Compound & Case & Functional & Remark & Result \\
\hline
gaseous BrO2 & name: bromine dioxide & binary-encounter-Bethe (BEB) theory on Hartree-Fock orbitals with an ωB97M-V threshold & not checked against measurements; its ionization threshold is unsure & k$_{iz}$ (Maxwellian, T$_e$ = 2 eV) 6.4e-17 m³/s \\
gaseous FeF(CO)2 & name: dicarbonylfluoroiron & binary-encounter-Bethe (BEB) theory on G0W0 levels//ωB97X-D3(BJ) & not checked against measurements; a ground state's spin is unsure & k$_{iz}$ (Maxwellian, T$_e$ = 2 eV) 2.7e-16 m³/s; k$_{iz}$ (Maxwellian, T$_e$ = 3 eV) 1.8e-15 m³/s; k$_{iz}$ (Maxwellian, T$_e$ = 5 eV) 1.1e-14 m³/s; k$_{iz}$ (Maxwellian, T$_e$ = 10 eV) 6.2e-14 m³/s \\
gaseous Si(nBu)F2 & name: butyldifluorosilicon & binary-encounter-Bethe (BEB) theory on G0W0 levels//ωB97X-D3(BJ) & not checked against measurements & k$_{iz}$ (Maxwellian, T$_e$ = 2 eV) 2.6e-16 m³/s; k$_{iz}$ (Maxwellian, T$_e$ = 3 eV) 2.3e-15 m³/s; k$_{iz}$ (Maxwellian, T$_e$ = 5 eV) 1.7e-14 m³/s; k$_{iz}$ (Maxwellian, T$_e$ = 10 eV) 9.8e-14 m³/s \\
gaseous NiI & name: nickel monoiodide & binary-encounter-Bethe (BEB) theory on G0W0 levels//ωB97X-D3(BJ) & not checked against measurements & k$_{iz}$ (Maxwellian, T$_e$ = 2 eV) 5.5e-16 m³/s; k$_{iz}$ (Maxwellian, T$_e$ = 3 eV) 3.4e-15 m³/s; k$_{iz}$ (Maxwellian, T$_e$ = 5 eV) 1.7e-14 m³/s; k$_{iz}$ (Maxwellian, T$_e$ = 10 eV) 7.2e-14 m³/s \\
gaseous WOF4(AsH3) & name: (arsine)tetrafluorooxotungsten & binary-encounter-Bethe (BEB) theory on G0W0 levels//ωB97X-D3(BJ) & not checked against measurements & k$_{iz}$ (Maxwellian, T$_e$ = 2 eV) 1.1e-16 m³/s; k$_{iz}$ (Maxwellian, T$_e$ = 3 eV) 1.3e-15 m³/s; k$_{iz}$ (Maxwellian, T$_e$ = 5 eV) 1.2e-14 m³/s; k$_{iz}$ (Maxwellian, T$_e$ = 10 eV) 7.8e-14 m³/s \\
gaseous In(OMe)2 & name: dimethoxoindium & binary-encounter-Bethe (BEB) theory on G0W0 levels//ωB97X-D3(BJ) & not checked against measurements & k$_{iz}$ (Maxwellian, T$_e$ = 2 eV) 4.6e-16 m³/s; k$_{iz}$ (Maxwellian, T$_e$ = 3 eV) 3.3e-15 m³/s; k$_{iz}$ (Maxwellian, T$_e$ = 5 eV) 2e-14 m³/s; k$_{iz}$ (Maxwellian, T$_e$ = 10 eV) 9.8e-14 m³/s \\
gaseous ReCl & name: rhenium monochloride & binary-encounter-Bethe (BEB) theory on G0W0 levels//ωB97X-D3(BJ) & not checked against measurements; a ground state's spin is unsure & k$_{iz}$ (Maxwellian, T$_e$ = 2 eV) 9e-16 m³/s; k$_{iz}$ (Maxwellian, T$_e$ = 3 eV) 5e-15 m³/s; k$_{iz}$ (Maxwellian, T$_e$ = 5 eV) 2.4e-14 m³/s; k$_{iz}$ (Maxwellian, T$_e$ = 10 eV) 9.6e-14 m³/s \\
gaseous TiCl3(OtBu) & name: (tert-butoxo)trichlorotitanium & binary-encounter-Bethe (BEB) theory on G0W0 levels//ωB97X-D3(BJ) & not checked against measurements & k$_{iz}$ (Maxwellian, T$_e$ = 2 eV) 4e-16 m³/s; k$_{iz}$ (Maxwellian, T$_e$ = 3 eV) 4.1e-15 m³/s; k$_{iz}$ (Maxwellian, T$_e$ = 5 eV) 3.1e-14 m³/s; k$_{iz}$ (Maxwellian, T$_e$ = 10 eV) 1.7e-13 m³/s \\
gaseous Mo(CO)4(SMe2) & name: tetracarbonyl(dimethyl sulfide)molybdenum & binary-encounter-Bethe (BEB) theory on G0W0 levels//ωB97X-D3(BJ) & not checked against measurements & k$_{iz}$ (Maxwellian, T$_e$ = 2 eV) 1.6e-15 m³/s; k$_{iz}$ (Maxwellian, T$_e$ = 3 eV) 8.9e-15 m³/s; k$_{iz}$ (Maxwellian, T$_e$ = 5 eV) 4.5e-14 m³/s; k$_{iz}$ (Maxwellian, T$_e$ = 10 eV) 2.1e-13 m³/s \\
gaseous C2F5Br & name: bromopentafluoroethane & binary-encounter-Bethe (BEB) theory on G0W0 levels//ωB97X-D3(BJ) & not checked against measurements & k$_{iz}$ (Maxwellian, T$_e$ = 2 eV) 9.5e-17 m³/s; k$_{iz}$ (Maxwellian, T$_e$ = 3 eV) 1e-15 m³/s; k$_{iz}$ (Maxwellian, T$_e$ = 5 eV) 8.9e-15 m³/s; k$_{iz}$ (Maxwellian, T$_e$ = 10 eV) 5.9e-14 m³/s \\
gaseous OsOCl & name: chlorooxoosmium & binary-encounter-Bethe (BEB) theory on G0W0 levels//ωB97X-D3(BJ) & not checked against measurements & k$_{iz}$ (Maxwellian, T$_e$ = 2 eV) 4e-16 m³/s; k$_{iz}$ (Maxwellian, T$_e$ = 3 eV) 2.9e-15 m³/s; k$_{iz}$ (Maxwellian, T$_e$ = 5 eV) 1.7e-14 m³/s; k$_{iz}$ (Maxwellian, T$_e$ = 10 eV) 8e-14 m³/s \\
gaseous Cr(CO)5(NH3) & name: amminepentacarbonylchromium & binary-encounter-Bethe (BEB) theory on G0W0 levels//ωB97X-D3(BJ) & not checked against measurements & k$_{iz}$ (Maxwellian, T$_e$ = 2 eV) 9.8e-16 m³/s; k$_{iz}$ (Maxwellian, T$_e$ = 3 eV) 5.4e-15 m³/s; k$_{iz}$ (Maxwellian, T$_e$ = 5 eV) 2.9e-14 m³/s; k$_{iz}$ (Maxwellian, T$_e$ = 10 eV) 1.4e-13 m³/s \\
gaseous Sn(allyl)Cl3 & name: (allyl)trichlorotin & binary-encounter-Bethe (BEB) theory on G0W0 levels//ωB97X-D3(BJ) & not checked against measurements & k$_{iz}$ (Maxwellian, T$_e$ = 2 eV) 4.1e-16 m³/s; k$_{iz}$ (Maxwellian, T$_e$ = 3 eV) 3.9e-15 m³/s; k$_{iz}$ (Maxwellian, T$_e$ = 5 eV) 2.8e-14 m³/s; k$_{iz}$ (Maxwellian, T$_e$ = 10 eV) 1.5e-13 m³/s \\